[MACE-MPA-0 (machine-learned potential)] orthorhombic Cu2CdSnSeTe3 [Aem2]: bulk modulus K = 42 GPa